Calculated properties

formula; case; functional; remark; result
gas-phase dissociative electron attachment e⁻ + AlMe3(NMe3) → AlMe2(NMe3)⁻ + CH3; -; ωB97M-V//ωB97X-D3(BJ); not checked against measurements; thermochemical threshold at 0 K 3.62 eV
the reaction CH3NH2* → CH3NH* + H* on Mo(321); -; rev-vdW-DF2; this method missed its lab check; "E_a from the adsorbed reactant 0.64 eV; TS energy vs. gas-phase reactant -0.72 eV"
polar Pca2₁ ZrO2 containing Mg on 3.12% of cation sites together with compensating O-site vacancies on 1.56% of O sites; (111) epitaxial film, -3% biaxial strain, alloy modeled by one Zr31MgO63 SQS, polarization reversal of 32 formula units along the lowest path found without constraints; PBEsol; "not checked against measurements; the path passes a structure below both polar states"; polarization reversal barrier 19.1 meV per formula unit
H loss from cyclo[C(CH2)CCCCHCH]* to the surface, giving cyclo[C(CH)CCCCHCH]* + H*, on Ru(10-15); -; rev-vdW-DF2; not checked against measurements; reaction energy relative to isolated adsorbed species, without coadsorbate interactions 0.08 eV